formula	system	method	excess energy per unit surface area vs. the bulk and free H₂ molecules [J m-2]
diamond cubic Si	(110) surface, film thickness: 5.8 Å, termination: H	PET-OMat-S (machine-learned potential)	0.077